Computed values

| crystal | symmetry | system | theory | remark | result |
|---|---|---|---|---|---|
| amorphous HfO2 bearing 6.7 OH groups per square nanometer | - | surface O atom (bonded to H and Hf, and to Zr of the adsorbate; 1.5 Å below the adsorbate-free surface's top heavy atom) beside the adsorbed product of the step O-H* + ZrCl4 → O-ZrCl3* + HCl, adsorbate coverage of 0.84 per nm² | r2SCAN on r2SCAN+rVV10 geometries | one small patch, and a learned potential made the glass; the product may have lower forms | initial-state Bader charge of O (no core hole) -1.31 e; net Bader charge of the core-ionized oxygen atom, core-hole charge included -0.81 e |
| AlN(0001) surface with three F atoms per four surface Al atoms | - | O atom (bonded to H and C, and to Al of the surface; donating an H bond to F) of intact adsorbed acetic acid, adsorbate coverage of 1.00 per nm² | HSE06 ΔSCF on r2SCAN+rVV10 geometries | its lab check passed, but had no case like this; the slab has an unscreened polarization field; the slab's own field lowers the top's lines by roughly 0.55 eV against the substrate's; a bond of the surface opens | EB(O 1s) (adsorbate-free surface E_vac = 0, calibrated to one experimental line) 541.40 eV |
| AlF3 | - | recoiling Al atom, α-AlF3 structure, bonded to 6 F, 176-atom cell at 0 K, kicked along [1 -0.81 -0.19 0.09], 38° from pointing at a bonded neighbour, on a line that passes 1.0 Å from the F atom 3.4 Å ahead | r2SCAN molecular dynamics | - | greatest distance of the primary recoil atom from its original site for an initial kinetic energy of 11.9 eV 1.26 Å; greatest distance of the primary recoil atom from its original site for an initial kinetic energy of 14.3 eV 1.52 Å; greatest distance of the primary recoil atom from its original site for an initial kinetic energy of 17.2 eV 1.79 Å; greatest distance of the primary recoil atom from its original site for an initial kinetic energy of 20.6 eV 2.03 Å; greatest distance of the primary recoil atom from its original site for an initial kinetic energy of 24.8 eV 2.65 Å; greatest distance of the primary recoil atom from its original site for an initial kinetic energy of 29.7 eV 3.01 Å |
| hexagonal Ti2AlC | P63/mmc | titanium-site rhenium | optB86b-vdW on r2SCAN geometries | not checked against measurements | defect formation energy of dissolved Re, chemical potentials fixed by bulk Re and bulk Ti 0.78 eV |
| manganese at the coincidence-lattice interface between the (111) face of Rh and the (001) face of TiN | - | one solute per 1.00 nm² of interface, lattice-matched at 16:11 surface cells with a 4.3° twist, mismatch strain of 2.4% and -0.8% taken up by TiN | DFT (r2SCAN) | this method missed its lab check; an idealized interface, with no sites tried inside the TiN; the host has moments that may be an artifact | Rice-Wang embrittlement energy per solute atom, signed negative for embrittlers and positive for cohesion enhancers, solute ending up on the Rh fracture surface -0.17 eV; ΔW_sep (solute on the Rh fracture surface) -0.03 J m-2 |
| amorphous indium-gallium oxide (1:2 In:Ga) | - | In atom (bonded to 6 O; 3.53 Å from the defect) at interstitial H (charge -1; as H on metal; nearest metals Ga at 1.7 Å, Ga at 1.9 Å, In at 3.3 Å, Ga at 3.4 Å and Ga at 3.4 Å) | HSE06 on r2SCAN geometries | such values missed their lab check, which had only other elements; a learned potential made the glass; usually not the lowest form at this charge | ¹¹⁵In quadrupolar coupling constant C_Q 168 MHz |
| zinc-blende ZnSe | F-43m | vacancy on the zinc sublattice, total magnetic moment 0 μB for q = 0 and 1 μB for q = -1, metastable configuration at q = -1 | DFT (r2SCAN) | the spin is unsure; one charge would lose its carrier to a band | generalized coordinate change ΔQ, charge states 0/-1 12.49 amu^½ Å; largest atomic displacement between the 0 and -1 charge states 0.71 Å |
| 2H-tungsten(IV) selenide | P63/mmc | selenium-site phosphorus, 2H polytype, at the measured lattice, charge -1, C3v symmetry, local vibrational mode: the 2nd highest of 2, 2-fold degenerate | DFT (r2SCAN) | - | harmonic frequency 342 1/cm; wavenumber ν̃ in the harmonic approximation from the smaller displacement set of the XC functional comparison 344 1/cm |
| cubic BAs | F-43m | Si on B's site next to Si on B's site, in its lowest form at each charge | DFT (r2SCAN) | the pair may not be bound; not checked against measurements | (0/1+) defect level above the top of the valence band 1.17 eV; pressure coefficient of the (+1/0) transition level relative to the valence band maximum -7 meV/GPa; pressure coefficient of the (+1/0) transition level relative to the conduction band, as depth below the CBM 0 meV/GPa |
| zircon-type ZrSiO4 | - | palladium in an interstitial position, lowest-energy state along the hop path | hybrid DFT (HSE06) | a rival form or path lies close; not checked against measurements | P_min (q = 0), lowest principal value of the elastic dipole tensor Pij (P > 0 for expansion) 11.6 eV; median of the three elastic dipole tensor eigenvalues for the defect with charge 0 (positive when the crystal tends to expand) 15.0 eV; P1 in the 0 charge state (elastic dipole principal values ordered P1 ≥ P2 ≥ P3, positive for dilatation of the crystal) 17.6 eV |
| wurtzite Zn0.67Mg0.33O(0001) film sandwiched between C-terminated TiC(111) electrodes under short-circuit conditions | - | 8 cation planes, ordered alloy, rarer cation in zigzag chains, TiC (rock salt) strained to fit, one domain, plane index increasing along P from the interface it points away from | r2SCAN+rVV10 | not checked against measurements; the electrode is strained by up to 6.1%; an electrode reconstructed; an interface reacted | DOS at the Fermi level in cation layer 7 0.0044 per eV per cation; DOS at the Fermi level in cation layer 8 0.0080 per eV per cation |
| Ge dangling bond back-bonded to three Ge atoms near the HfO2/Ge(001) interface | - | 0.6 Å into the Ge from interface 1, the upper (001) face of Ge against HfO2, total charge 0, reaction: Ge• + H2O → Ge-OH + H | HISS | one path at one site in one model; the released atom ends up bonded, not free; may include a change elsewhere in the stack; not checked against measurements | forward energy barrier 0.92 eV |
| α-aluminium oxide | - | pair made of aluminum-site hafnium and oxygen-site nitrogen, charge 0, atom: Al with 1 N at 1.84 Å and 5 O at 1.87 to 2.01 Å, 1.8 Å from the defect | HSE06 ΔSCF on r2SCAN geometries | such values missed their lab check, which had only other elements | EB(Al 2p) − EB(Al 2p, perfect crystal) -0.62 eV |
| hydroxyl-covered monoclinic ZrO2(-111) with a bridging OH density of 4.5 × 10¹⁴ cm⁻² | - | C atom (bonded to 3 H and C; one of 4 alike) of intact adsorbed Si(OEt)4, adsorbate coverage of 0.75 per nm² | r2SCAN on r2SCAN+rVV10 geometries | a bond of the surface opens | initial-state Bader charge of C (no core hole) 0.04 e; net Bader charge of the core-ionized carbon atom, core-hole charge included -1.10 e; number of electrons gained by the adsorbate on core-hole formation from Bader analysis, which overestimates the charge transfer 0.11; spread of initial-state C 1s binding-energy shifts over like sites (maximum minus minimum) 0.46 eV |
| tetragonal ordered Mg0.5Zn0.5Se | P-4m2 | magnesium-site germanium, alloy with an ordered atomic arrangement | G0W0 from r2SCAN + r2SCAN+rVV10 relaxation energies | the host's gap may be too narrow; not converged with the cell's size; not checked against measurements | (1+/2+) defect level above the top of the valence band 1.64 eV; (0/1+) defect level above the top of the valence band 1.89 eV |
| reaction H2* → 2 H* on Al-terminated θ-CuAl2(001) precovered with 21.9 H per nm² | - | cell cross-section 1.46 nm^2 | harmonic transition-state theory on rev-vdW-DF2 | this method missed its lab check on clean surfaces' barriers; the surface itself rearranges; the layer rearranges into a higher form than its reference, and a lower one may exist | 300 °C reverse rate constant per site at unit coverages, log10(k/s⁻¹) 6.4; base-10 logarithm of the reaction probability per incident gas molecule at 300 °C, if not blocked by the layer -13.7 |
| rutile SnO2 | P42/mnm | Al on Sn's site next to N on O's site, charge -1, spin 1/2, about C2v symmetry, nucleus: N with 1 Al at 2.03 Å and 2 Sn at 2.11 Å, part of the defect and with the most spin | r2SCAN on HSE06 geometries | - | quadrupolar coupling constant CQ for nitrogen-14 4.27 MHz; Voronoi atomic spin population ρ 0.922 electrons |
| GaN (wurtzite), Mg content 8.33% and Zr content 8.33% of cation sites | - | (0001) thin film, in-plane biaxial strain -2%, one Ga40Mg4Zr4N48 quasirandom supercell, homogeneous ferroelectric switching along the path through the planar h-BN-like configuration | DFT (r2SCAN) | not checked against measurements | ferroelectric switching barrier 530.5 meV per formula unit; energy difference between the reversed and initial states at fixed dopant positions 4.0 meV per formula unit; spontaneous polarization Ps (half the switched charge along c) 134.5 μC/cm² |
| anatase TiO2 co-doped with 1 In and 1 V on Ti sites per 16 formula units | - | energetically preferred among sampled configurations, mechanically free, P1 structure | r2SCAN+rVV10 | not checked against measurements | average Ti–ligand bond length 1.942 Å; Ti-site ECoN 5.8; average V–ligand bond length 1.810 Å; V-site ECoN 4.8; average In–ligand bond length 2.113 Å; In-site ECoN 5.9 |
| copper | Fm-3m | ordered alloy formed by replacing 1 out of every 16 Cu atoms with Pb, charge-neutral Cu15Pb supercell (Im-3m) under uniaxial tensile stress along [110] | DFT (r2SCAN) | - | stored elastic energy at 1% elongation 0.4 meV/atom; stored elastic energy at 2.5% elongation 2.4 meV/atom; stored elastic energy at 5% elongation 8.1 meV/atom; stored elastic energy at 6.2% elongation 11.4 meV/atom; stored elastic energy at 6.8% elongation 12.9 meV/atom; stored elastic energy at 7.5% elongation 14.8 meV/atom |
| reaction NH* → H* + N* on Al/Ni-terminated NiAl(110) precovered with 7.5 Al(CH3) per nm² | - | cell cross-section 0.94 nm^2 | harmonic transition-state theory on optB88-vdW//rev-vdW-DF2 | the same calculation in rev-vdW-DF2 missed its lab check on clean surfaces' barriers; an adsorbed state may be short-lived; the barrier may be too high, as the path starts above the reactants' lowest state; the surface itself rearranges; the layer rearranges into a higher form than its reference, and a lower one may exist | log10(kf/s⁻¹) at 200 °C -14.9; log10(kf/s⁻¹) at 300 °C -9.9; log10(kf/s⁻¹) at 400 °C -6.4 |
| Si on Mo's site in amorphous Mo2C | - | mean over sites | PBEsol on r2SCAN geometries | not checked against measurements; a learned potential made the glass; some hops differ from the host atom's; sites were chosen for an easy hop of the host's atom | E_bind to an adjacent Mo vacancy (> 0 for attraction) 0.15 eV |
| clean Mo(110) | - | ordered monolayer of the carboxylic acid C12H22O2 (R-COOH → RCOO* + ½ H2, R = undec-10-enyl) | r2SCAN+rVV10 on rev-vdW-DF2 geometries | not checked against measurements; a small difference, which magnifies errors; at one density or more, a carboxylate has bent over, and binds through its carbon too | reaction energy per additional molecule as coverage goes from 3.58 to 4.09 nm⁻² (negative if favourable) -2.9 eV; reaction energy per additional molecule as coverage goes from 4.09 to 4.77 nm⁻² (negative if favourable) -3.4 eV |
| cubic platinum dialuminide | Fm-3m | fluorite-type structure, at 2 GPa hydrostatic tension, shear on (001) along [110] with other stresses relaxed, stress and strain relative to the dilated state | DFT (r2SCAN) | - | ΔV/V0 at shear strain γ = 1.4% 0.0 %; ΔV/V0 at shear strain γ = 3.5% 0.0 %; ΔV/V0 at shear strain γ = 7% -0.1 %; ΔV/V0 at shear strain γ = 10.5% -0.1 % |